Calculated properties

wurtzite GaN, Cuᵢ center, net charge +1 e by DFT (r2SCAN) -> avg. Bader charge (3 N sites, 2.0 Å from defect center) -1.58 e, avg. Bader charge (6 Ga sites, 2.4 Å from defect center) 1.58 e, avg. Bader charge (3 N sites, 2.7 Å from defect center) -1.59 e, avg. Bader charge (3 N sites, 3.7 Å from defect center) -1.61 e
beta-Si3N4 (P63/m), Ge on Si's site next to P on Si's site, charge -1 by DFT (r2SCAN) -> Bader charge on a single N atom at 3.3 Å from the defect centre -2.32 e, avg. Bader charge (4 Si sites, 3.5 Å from defect center) 3.10 e, N Bader charge averaged over 2 atoms of the type with the lower signed value among 2 types 3.6 Å from the defect center -2.33 e, net Bader charge of one nitrogen atom located 3.6 Å from the center of the defect, for the higher-valued of 2 kinds of site there -2.12 e, Bader charge on a single Si atom at 3.8 Å from the defect centre 3.10 e, Bader charge on a single N atom at 4.4 Å from the defect centre -2.34 e
AlN(101̄0) surface with every topmost Al capped by one NH₂ and every topmost N by one H, surface N atom (bonded to 2 H and Al, and to Hf of the adsorbate; donating an H bond to N; 0.1 Å above the adsorbate-free surface's top heavy atom) beside the adsorbed product of the step N-H* + Hf(NMe2)4 → N-Hf(NMe2)3* + HNMe2, 1.08 nm⁻² coverage by r2SCAN on r2SCAN+rVV10 geometries (remark: the product may have lower forms) -> Bader effective charge of nitrogen in the ground state -1.60 e, final-state partial charge on N from Bader analysis, including the charge of the core hole -1.41 e
α-cristobalite SiO₂(101) surface with 4.9 NH₂ groups per nm², surface N atom (bonded to 2 H and Si; 0.4 Å below the surface's top heavy atom; one of 4 alike) by r2SCAN on r2SCAN+rVV10 geometries (remark: one of several forms of this termination; the surface is metastable, as it has a lower form) -> Bader effective charge of nitrogen in the ground state -1.64 e, final-state partial charge on N from Bader analysis, including the charge of the core hole -1.41 e
amorphous Al₂O₃ surface with OH at an areal density of 7.2 nm⁻², N atom (bonded to 2 C and Si, and to Al of the surface) of intact adsorbed SiH2(NMe2)2, 0.90 nm⁻² coverage by r2SCAN on r2SCAN+rVV10 geometries (remark: one small patch, and a learned potential made the glass; the surface is metastable, as it has a lower form) -> Bader effective charge of nitrogen in the ground state -1.56 e, final-state partial charge on N from Bader analysis, including the charge of the core hole -1.36 e, Bader electrons gained by the adsorbate upon core-hole creation (overestimates the charge transfer) 0.12